Calculated properties

Q: What does rMS-RPBEl give for CdTi2C in R3m?
A: The calculated band gap is 0.00 eV.